DFT results

Within r2SCAN molecular dynamics, the recoil ejection of Cl from the surface of surface formed when 13.5 Cl atoms per nm² are added to clean Si(100) with p(2×2) dimer buckling (1.18 nm² slab at 0 K, outermost Cl launched along the outward normal, 1 bond to substrate Si) (remark: this method missed its lab check on differences between elements' cohesive energies) is found to have a recoil energy threshold of 5.60 eV and a threshold recoil energy normalized to the frozen-atom removal energy of 1.29.